First-principles data

[HSE06 ΔSCF on r2SCAN+rVV10 geometries] bare (110)-oriented surface of rutile-structured SnO₂, surface Sn atom (bonded to 5 O, and to Cl of the adsorbate; 1.5 Å below the adsorbate-free surface's top heavy atom; one of 2 alike) beside the adsorbed product of the step HfCl4 → HfCl3* + Cl*, adsorbate coverage of 0.78 per nm² (remark: its lab check passed, but had no case like this; its calibration, in a metal, may not carry over; the product may have lower forms): core-level Sn 3d5/2 binding energy (from the vacuum level of the adsorbate-free surface, calibrated to one measured line) = 493.73 eV
[PBEsol ΔSCF on r2SCAN+rVV10 geometries] p(2×2) asymmetric-dimer reconstruction of clean Si(100), Sn atom (bonded to 4 N) of intact adsorbed Sn(NMe2)4, adsorbate coverage of 0.85 per nm² (remark: its lab check passed, but had no case like this; its calibration, in a metal, may not carry over; at best metastable, as a reacted form is lower; less sure, as electrons probably drifted into a level that the hole pulls down): core-level Sn 3d5/2 binding energy (from the vacuum level of the adsorbate-free surface, calibrated to one measured line) = 491.25 eV
[HSE06 ΔSCF on r2SCAN+rVV10 geometries] am-SiO₂ with a surface concentration of 4.1 Si-CH₃ moieties per nm², Sn atom (in a molecule with no bond to the surface; bonded to 4 N) of intact adsorbed Sn(NMe2)4, adsorbate coverage of 0.69 per nm² (remark: its lab check passed, but had no case like this; one small patch, and a learned potential made the glass; its calibration, in a metal, may not carry over): core-level Sn 3d5/2 binding energy (from the vacuum level of the adsorbate-free surface, calibrated to one measured line) = 490.99 eV